Computed values

crystal & symmetry & case & theory & net magnetization [Bohr magnetons per atom] \\
\hline
tetragonal AgCuTi & I4mm & - & BLYP & 0.1 \\
rhombohedral PRhF6 & R-3 & - & WC & 0.2 \\
Cs2MoCl4Br2 & I4/mmm & - & HISS & 0.2 \\
hexagonal VNbZrN3 & P6_322 & - & rSCAN & 0.1 \\
Ce3GaN & Pm-3m & - & DFT (r2SCAN) & 0.6 \\
tetragonal Cu2NiMn & I4/mmm & keeping the MnPtCu2 lattice & DFT (PBEsol) & 1.1 \\
hexagonal InNi3 & P6_3/mmc & - & AM05+SOC & 0.1 \\
rhombohedral CrRbF6 & R-3 & - & DFT (r2SCAN) & 0.1 \\
cubic GaPtRhMn & F-43m & - & r2SCAN-L & 1.2 \\
orthorhombic CuNiRuTa & Pmmm & keeping the TaRuPtCu lattice & AM05 & 0.0 \\
tetragonal VBa2O4 & I4/mmm & - & r2SCAN+rVV10 & 0.1 \\
tetragonal ErGeS & P4/nmm & - & DFT (r2SCAN) & 1.0 \\